First-principles data

Be2W3P4N12 (space group Cmcm) by r2SCAN+rVV10 → ρ 7.03 g cm⁻³, E_hull (compound itself excluded from the hull) -65 meV/atom, energy of cohesion 5.86 eV per atom
monoclinic LaLuO3 (space group Cm, monoclinic) by r2SCAN meta-GGA → atomic volume 14.9 Å³/atom